Computed values

CoPdNi5(11-20) surface (#160), 6.3 Å thick layer
functional: vdW-DF-C09
density of states within about 0.2 eV of the Fermi energy: 1.589 states/eV per atom
spin polarisation in the vicinity of the Fermi level: -75.83 %
maximum atom-resolved spin moment: 1.888 Bohr magnetons

BaPt2In(11-20) surface (#166), 4.6 Å thick layer
functional: DFT (r2SCAN)
density of states within about 0.2 eV of the Fermi energy: 0.404 states/eV per atom

LuAu4(110) surface (#87), 14.1 Å thick layer
functional: BEEF-vdW
density of states within about 0.2 eV of the Fermi energy: 0.358 states/eV per atom

TiTaNbMo6(110) surface (#42), 8.6 Å thick layer
functional: HSE12s
density of states within about 0.2 eV of the Fermi energy: 0.618 states/eV per atom

SrPdRuGe2(100) surface (#119), 8.4 Å thick layer
functional: r2SCAN+SOC
density of states within about 0.2 eV of the Fermi energy: 0.421 states/eV per atom

SrMgAg (P4/nmm), (100) surface, 11.3 Å film
functional: DFT (r2SCAN)
density of states within about 0.2 eV of the Fermi energy: 0.594 states/eV per atom

Pd3Au4(010) surface (#71), 9.8 Å thick layer
functional: r2SCAN+SOC
density of states within about 0.2 eV of the Fermi energy: 0.573 states/eV per atom

CaTaGe(101) surface (#129), 10.8 Å thick layer
functional: DFT (r2SCAN)
density of states within about 0.2 eV of the Fermi energy: 0.546 states/eV per atom

Ca2Ag3In2(100) surface (#12), 15.3 Å thick layer
functional: DFT (PBEsol)
density of states within about 0.2 eV of the Fermi energy: 0.576 states/eV per atom

Cu2Al3 (P-3m1)
functional: MS-B86bl
density of states within about 0.2 eV of the Fermi energy: 0.243 states/eV per atom

1T'-tungsten ditelluride (#11), sheet, 4-layer stack
functional: rVV10
density of states within about 0.2 eV of the Fermi energy: 0.203 states/eV per atom

Mg4ZrAg5(101) surface (#123), 12.4 Å thick layer
functional: AM05
remark: doubtful
density of states within about 0.2 eV of the Fermi energy: 0.462 states/eV per atom